* GaC3NH12 [R3m, #160]: HSE06 with spin-orbit coupling difference between the minimum direct gap and the fundamental gap (HSE06+SOC) 0.09 eV, overall proportion of VBM spin polarization along one axis from HSE06 40 %, valence-band-edge valley splitting calculated with HSE06 0.000 meV, HSE06 Rashba fraction of the CBM spin texture 0.00 %, HSE06 Rashba fraction of the VBM spin texture 85 %